AuInO₂ (R-3m); r2SCAN, with a core hole; mean O 1s binding energy with a core hole: 529.98 eV; range of the O 1s binding energies over the sites: 0.00 eV